At the r²SCAN (VASP) level, Sb_Si at the (0001) double Shockley stacking fault (2SSF) of type (6,2) in SiC (P6_3mc) (4H polytype, Zhdanov symbol read towards the Si-terminated face, charge state q = +1) shows a net atomic charge of Sb from Bader analysis, site nearest the fault plane of 1.7 e, a d_min(Sb–C) at the site closest to the fault plane of 2.060 angstrom, an off-site shift Δr(Sb) at the site closest to the fault of 0.00 angstrom, a Bader charge on Sb in the bulk-like region far from the fault of 1.7 e, a minimum Sb–C distance far from the fault plane of 2.062 angstrom and an off-center displacement of Sb far from the fault of 0.00 angstrom. According to DFT (r2SCAN), substitutional Sb solute on the W site at a coherent (112) twin boundary in W (Im-3m) has a net atomic charge of Sb from Bader analysis, site nearest the fault plane of -0.35 e, a distance between antimony and its closest atom, for Sb on the site nearest the fault plane of 2.804 angstrom, a Bader charge on Sb in the bulk-like region far from the fault of -0.35 e, a d_NN(Sb) far from the fault of 2.805 angstrom and a defect relaxation volume away from the fault, in the bulk-like region of 3.3 Å3. According to r²SCAN+rVV10, lone antimony atom on a free-standing one-layer 1H-WS2 membrane with a top-side S vacancy dimer (at its adsorption site for approach from above) has a net Bader charge of Sb of 0.09 e, a m_Hirshfeld(Sb) of 0.21 μB, a total spin moment of the cell of 1 μB and a shortest Sb-W distance of 2.73 angstrom. At the DFT (r2SCAN) level, Sb substituting for In at the (110) antiphase boundary in InAs (F-43m) (laterally displaced from the ideal structure, net charge 0 e (e > 0)) shows a net atomic charge of Sb from Bader analysis, site nearest the fault plane of 0.32 e, a distance between antimony and its closest atom, for Sb on the site nearest the fault plane of 2.681 angstrom, a Bader charge on Sb in the bulk-like region far from the fault of 0.60 e, a d_NN(Sb) far from the fault of 2.77 angstrom and a defect relaxation volume away from the fault, in the bulk-like region of 12.7 Å3. According to DFT (r2SCAN), one Sb interstitial in FSG (SiOF) with 7% F (net charge +1, mean of per-cell minimum-energy sites) (remark: the glass is a bond-switching model) has a net Bader charge of Sb of 0.86 e and a total spin moment of the cell of 2 μB. According to DFT (r2SCAN), an excess Sb atom in non-crystalline Si3N4 (net charge +2, mean of per-cell minimum-energy sites) (remark: a learned potential made the glass; the guest binds to a flaw of the glass in some cells) has a net Bader charge of Sb of 1.17 e and a total spin moment of the cell of 1 μB. At the DFT (r2SCAN) level, a single Sb impurity in porous organosilicate glass (SiCOH) with methyl groups numbering two-thirds of the Si atoms (charge: 0, configurational average over supercells) (remark: the glass is a bond-switching model; charge or spin leaves the guest in some cells; a saddle is unconfirmed) shows a Bader charge of antimony (Sb) at the saddle point of the diffusion hop of 0.17 e, a net spin moment at the transition state of migration of 1 μB, a Sb nearest-neighbor distance at the top of the migration barrier of 2.26 angstrom and a strain energy of the glass at the transition state of migration of 2.41 eV. According to r²SCAN+rVV10, 1T-TiS2 monolayer, free-standing, with adjacent upper-face and lower-face S vacancies at minimum separation and one Sb atom (where the atom settles on the sheet) has a net Bader charge of Sb of -0.05 e, a m_Hirshfeld(Sb) of 0.01 μB, a total spin moment of the cell of 2.96 μB, a shortest Sb-S distance of 2.56 angstrom and a shortest Sb-Ti distance of 2.83 angstrom.